Within DFT-LDA, Fe substituting for Ni (Fe$_\text{Ni}$) (next to 1 Co, 1 Ge, 7 Ni and 4 Si) in monoclinic CoNi$_{7}$Si$_{2}$Ge$_{2}$ (space group Pm) (1/14 substitution) (remark: doubtful: it includes the strain energy of another functional's geometry) is found to have a substitutional energy of 0.5 eV.

Within r²SCAN, Sr substituting for K (Sr$_\text{K}$) (site 4 of 4) in triclinic K$_{4}$SnO$_{4}$ (space group P$\bar{1}$) (1/16 substitution) is found to have a substitutional energy of -0.9 eV.

Within WC, Pb substituting for Co (Pb$_\text{Co}$) in orthorhombic CuCoGaO$_{4}$ (space group Imma) (1/4 substitution) (remark: not the ground state; doubtful: it includes the strain energy of another functional's geometry) is found to have a substitutional energy of 0.5 eV.

W substituting for Ge (W$_\text{Ge}$) in tetragonal GeS$_{2}$ (space group I$\bar{4}$2d) (1/10 substitution) was studied in GGA-PBEsol, where its substitutional energy equals 0.9 eV.

Within r²SCAN, Ga substituting for Si (next to 4 Hf and 4 Si) in HfSi2 (space group C2/c) (1 in 20) is found to have a substitutional energy of -0.1 eV.

Hg substituting for Al (next to 3 P and 1 Si) in AlSiP (space group P3m1) (1 in 18) was studied in DFT-LDA (remark: doubtful: it includes the strain energy of another functional's geometry), where its substitutional energy equals 2.1 eV.

Sr substituting for Ba (Sr$_\text{Ba}$) in orthorhombic BaAg$_{2}$Sb$_{2}$ (space group Cmme) (1/6 substitution) was studied in GGA-PBEsol, where its substitutional energy equals 0.4 eV.

Within vdW-DF-cx, Se substituting for O (Se$_\text{O}$) in ilmenite-type LiNbO$_{3}$ (space group R$\bar{3}$) (1/24 substitution) (remark: doubtful: it includes the strain energy of another functional's geometry) is found to have a substitutional energy of 4.8 eV.

Within PET-OMat-S (machine-learned potential), S substituting for C (S$_\text{C}$) in monoclinic La$_{2}$Ru$_{2}$CGe$_{2}$ (space group C2/m) (1/4 substitution) is found to have a substitutional energy of -1.3 eV.

Within r²SCAN, Se substituting for P (Se$_\text{P}$) in monoclinic In$_{3}$N$_{2}$P (space group Cc) (1/6 substitution) is found to have a substitutional energy of -0.3 eV.

Within PET-MAD-S 1.6 (machine-learned potential), Tl substituting for Ga (Tl$_\text{Ga}$) (5-fold site) in orthorhombic Ba$_{2}$CuGa$_{3}$Al$_{4}$ (space group C222) (1/9 substitution) is found to have a substitutional energy of 0.6 eV.

Ca substituting for Rb (Ca$_\text{Rb}$) (next to 3 Cu, 4 K, 4 Rb and 3 Sb) in rhombohedral Rb$_{3}$K$_{2}$CuSb$_{2}$ (space group R$\bar{3}$m) (1/12 substitution) was studied in GGA-PBEsol, where its substitutional energy equals 0.5 eV.